rev-vdW-DF2 gives adsorbed CH3C(C)CCH2 on Ru(0001) a total net Bader charge summed over the adsorbate atoms of -0.85 e, a work function change upon adsorption at one adsorbate per 1.02 nm² of -0.52 eV and an ω_max of the adsorbate (harmonic) of 3023 cm-1.
rev-vdW-DF2 predicts that Mo(cyclo[CCHCHCHCHCH])(CO)3 adsorbed on Mo(110) has a total net Bader charge summed over the adsorbate atoms of -2.67 e, a work function change upon adsorption at one adsorbate per 1.75 nm² of -0.11 eV and an ω_max of the adsorbate (harmonic) of 3095 cm-1.